First-principles data

Formula & Space group & Case & Theory & Result \\
\hline
In$_2$ClBr & - & ultrathin sheet & r²SCAN & calculated band-gap energy 2.83 eV \\
HfWO5 & I4mm & - & PBE & a-axis lattice constant 5.331 Å; cell parameter along the c axis 9.687 Å; density 5.335 g/cm3; average nearest-neighbour interatomic distance 1.880 Å \\
GeSi$_3$O$_8$ & C2 & -1% biaxial strain in the (001) plane & PBEsol & electron effective mass 0.59 m0 \\
Lu2In3Sn3 & Pmm2 & - & PET-OMAD-S (machine-learned potential) & incompressibility 62 GPa \\
Au$_2$In$_3$Sn & R$\bar{3}$m & R-3m order with 25% unlike pairs & revPBE & DOS near E$_F$ (about ±0.4 eV) 0.352 states/eV per atom \\
HgMg$_3$S$_2$Se$_2$ & P3m1 & - & PBEsol & incompressibility 53 GPa \\
ZrSi$_5$C$_6$ & P3m1 & - & PET-OMat-S (machine-learned potential) & formation energy per atom -0.13 eV atom⁻¹ \\
ZrSi3O8 & C2/m & - & vdW-DF-C09 & atomic volume 9.1 Å^3/atom \\